Calculated properties

r²SCAN run on TaNb14Mo in #123 finished: states at the Fermi level = 1.31 per eV per atom
r²SCAN run on Ca2HfRuO6 in #14 finished: nearest neighbours (Ru–O) = 1.99 Å, nearest neighbours (Hf–O) = 2.06 Å, nearest neighbours (Ca–O) = 2.34 Å
r²SCAN run on Ca2Ir2Al3 in #12 finished: nearest neighbours (Ir–Al) = 2.51 Å, nearest neighbours (Ca–Ir) = 2.97 Å
r²SCAN run on Nb2VFe3 in #194 finished: quadrupole coupling size (V) = 3.45 MHz, highest NQR line (V) = 0.739 MHz, field gradient Vzz (Fe) = -3.14 ×10²¹ V/m², field gradient's asymmetry (Fe) = 0.21
r²SCAN+U run on CeTaO4 in #88 finished: site moments (Ce) = 0.95 μB
r²SCAN+rVV10 run on KInSe in #63 finished: electron density of states mass = 0.40 m_e, effective density of conduction states at 300 K = 6.4e+18 per cm³, distance to the next conduction band = 0.21 eV, hole mass = 0.11 m_e, hole density of states mass = 0.46 m_e, effective density of valence states at 300 K = 7.8e+18 per cm³
HSE06 run on UNCl in C2/m finished: computed band gap = 1.3 eV
r²SCAN+rVV10 run on CuMnInTe3 in #8 finished: mean Bader charge (Cu) = 0.22 e, mean Bader charge (Mn) = 0.94 e, mean Bader charge (In) = 0.81 e, mean Bader charge (Te) = -0.66 e
r²SCAN+U run on Sr2W3O10 in C2/m finished: electron mass (at 2° from the normal to the bc plane) = 0.92 m_e, electron mass (along b) = 1.9 m_e, electron mass (at 2° from c) = 4.5 m_e
r²SCAN+U run on SrCo(SO4)2 in #148 finished: energy above hull = 24 meV/atom, density = 3.99 g/cm³
r²SCAN run on Ba2Mg15Zn2 in #166 finished: nearest neighbours (Zn–Zn) = 2.73 Å, nearest neighbours (Mg–Mg) = 3.00 Å, nearest neighbours (Ba–Mg) = 3.75 Å
r²SCAN run on Gd2OSeF2 in P63/m finished: energy above hull = 0.0 meV/atom, cohesive energy = 6.19 eV/atom, density = 7.44 g/cm³
r²SCAN+rVV10 run on Cs3Ru2As3 in P21/m, 99Ru Mössbauer spectrum finished: isomer shift against Ru metal (Ru) = -0.38 mm/s, quadrupole coupling (Ru) = -0.70 mm/s, field gradient Vzz (Ru) = -8.98 ×10²¹ V/m², field gradient's asymmetry (Ru) = 0.50
r²SCAN run on Y2Pt3AgGa4 in #115 finished: plasma frequency = 4.70 eV, rms Fermi velocity = 5.70 ×10⁵ m/s, resistivity times mean free path = 13.4 ×10⁻¹⁶ Ω m², lowest plasma frequency = 2.71 eV, highest plasma frequency = 5.43 eV, resistivity times mean free path along best axis = 10.1 ×10⁻¹⁶ Ω m²
r²SCAN run on Zr3TiC2Se2 in #156 finished: electrons per atom (filled shells, Zr 4d) = 3.0, band centre from the Fermi level (filled shells, Zr 4d) = -3.46 eV, electrons per atom (filled shells, Ti 3d) = 2.8, band centre from the Fermi level (filled shells, Ti 3d) = -2.74 eV, electrons per atom (filled shells, C 2p) = 3.3, band centre from the Fermi level (filled shells, C 2p) = -3.47 eV
r²SCAN+rVV10 run on FrAu3Se2 in P-3m1 finished: mean electron effective mass = 0.32 m_e